DFT results

Crystal & Space group & Case & Theory & Calculated band gap [eV] \\
\hline
Zr2Co2Ni & Immm & +1.6% biaxial strain in the (001) plane & r2SCAN meta-GGA & 0.00 \\
Rb2NiF5 & P4/mmm & spins alternating (001) planes & DFT (PBEsol) & 0.55 \\